According to DFT-r2SCAN, the (110) face of HfNbIn (I4mm, no. 107) (t_film = 12.5 Å) has a WF of 4.50 eV.
At the rVV10 level, a 2D sheet of SnAsTe3 (R3m, no. 160) (2-layer-thick film) shows an energy of cleavage of 0.51 J/m².
At the MACE-MPA-0 (machine-learned potential) level, neutral antisite Co on the Ni sublattice (Co_{Ni}) (site 4 of 7) in CoPdNi10 (Imm2, no. 44) (36-atom cell, μ_i = μ_i(pure element)) shows a formation energy of -0.06 eV.
At the DFT-r2SCAN level, a (110)-oriented film of Fe4Ir (t_film ≈ 9 Å, surface ∥ parent {310}_cubic, outermost Fe → Ru) (remark: doubtful) shows a WF of 4.24 eV.
At the DFT-PBEsol level, MgLaPd2 (R-3m) shows a frequency of the lowest Γ-point optical mode (negative values denote imaginary frequencies) of 90.54 cm⁻¹.
At the PET-MAD-S 1.6 (machine-learned potential) level, the (11-20) face of TaWMo4Al2 (R-3m, no. 166) (t_film = 6.6 Å) shows a specific surface energy of 2.53 J/m².
According to DFT-r2SCAN, neutral antisite Hf on the Rh sublattice (Hf_{Rh}) in Ti2Ni-type Hf2Rh (cell size N_atoms = 24) has a mean density of states in a window of roughly ±0.4 eV centred on E_F of 0.794 states/eV per atom.
At the r2SCAN+rVV10 level, the neutral H interstitial (H_{i}) in K3NaZn2Sn2 (Pm, no. 6) (cell size N_atoms = 32) (remark: doubtful) shows a net μ_spin per cell of 0.250 Bohr magnetons and a largest on-site spin moment of 0.014 Bohr magnetons.
According to DFT-r2SCAN, neutral antisite Si on the Ge sublattice (Si_{Ge}) (site 2 of 2) in ZrGe2Si3N8 (Cc, no. 9) (28-atom cell, μ_i = μ_i(pure element)) has a formation energy of -2.62 eV.
At the r2SCAN+rVV10 level, a Re atom occupying a Ti lattice site (Re_{Ti}) in LiNbO3-type ZnTiO3 (sublattice concentration 1/8) shows a substitution energy E_sub of 5.97 eV.
According to SOGGA, the (0001) face of Nb2V3Mo2 (R-3m, no. 166) (t_film = 18.7 Å) has a mean density of states in a window of roughly ±0.2 eV centred on E_F of 1.238 states/eV per atom.
At the r2SCAN+rVV10 level, CdPbS2 (P4/mmm, no. 123) shows a density of 6.859 g/cm3, an average nearest-neighbor distance of 2.851 Å, an average bond length from Pb to its 6 closest atoms of 2.853 Å and an average bond length from Cd to its 6 closest atoms of 2.853 Å.
At the PET-OMat-S (machine-learned potential) level, Hg substituting for Ag in Rb2AgBr3 (Pnma) (1 in 8) shows a substitution energy E_sub of 0.74 eV.
At the DFT-HSE06 level, the neutral Al self-interstitial (Al_{i}) in HfPdNiAl (P-3m1, no. 164) (cell size N_atoms = 32) shows a mean density of states in a window of roughly ±0.4 eV centred on E_F of 0.360 states/eV per atom.
According to DFT-HSE06, Ca9Sn3O2 (P-3m1) has a computed largest gap near E_F of 0.535 eV and a computed energy of the lowest unoccupied state relative to the highest occupied state of 0.535 eV.
According to EAM (force field), the (100) face of TaW3 (Immm, no. 71) (t_film = 9.5 Å) has a specific surface energy of 2.81 J/m².